DFT results

rev-vdW-DF2 predicts that the bond scission of adsorbed ZnCl2 that gives ZnCl* and Cl* on iridium (111) has a Zn-Cl distance in the transition state (breaking bond) of 3.54 Å, a magnitude of the transition state's imaginary frequency (rigid slab) of 29 cm-1, a net Bader charge on the adsorbate in the transition state of -0.15 e and a zero-point correction to the forward barrier of -0.01 eV.